Computed values

At the DFT (LDA) level, AgMg2Y (#216) shows a lowest zone-center optical phonon frequency (negative if imaginary) of 109.3 cm⁻¹.
According to hybrid DFT (HSE06), Ag7Sn (#225) (ε_biax = +1.5% in the (111) plane, all other strains zero) has a lowest zone-center optical phonon frequency (negative if imaginary) of 58.67 cm⁻¹.
At the DFT (PBEsol) level, AsCdInS (#160) shows a lowest zone-center optical phonon frequency (negative if imaginary) of 40.50 cm⁻¹.
At the DFT (r2SCAN) level, C5Nb2Si2Ti (#160) (same cell size and shape as HfNb2Si2C5) shows a lowest zone-center optical phonon frequency (negative if imaginary) of 71.70 cm⁻¹.